First-principles data

With DFT (r2SCAN), we obtain for Ga on P's site at the P core of the 30° Shockley partial in InP (space group F$\bar{4}$3m) (Burgers vector 1/6⟨112⟩, line along ⟨110⟩, glide plane (111), core structure: glide set, with its core atoms paired along the line, one defect per 16.7 Å of line) a nearest-neighbour distance of Ga in the bulk, charge state 0 of 2.62 angstrom, a Lowdin charge of Ga, bulk defect in charge state 0 of -0.33 e, a m$_{Hirshfeld}$(Ga) in the bulk, q = 0 of 0.50 Bohr magnetons and a V$_{rel}$ in bulk (charge state 0) of 8.8 Å3. Calculations on Ga on Si's site at the Frank partial of vacancy type in Si (space group Fd$\bar{3}$m) (Burgers vector 1/3⟨111⟩, line along ⟨110⟩, fault plane (111), core structure: 5/7 ring, with every atom fourfold, one defect per 15.4 Å of line) with DFT (r2SCAN) yield a Ga nearest-neighbour distance at the dislocation core (q = -1) of 2.42 angstrom, a net atomic charge of Ga at the dislocation core from Löwdin population analysis, charge state -1 of -0.22 e, a distance r from the core center, most stable site, charge state -1 of 3.7 angstrom and an excess Voronoi volume of its most stable site in the clean dislocation core, for charge state -1 of 9.8 %.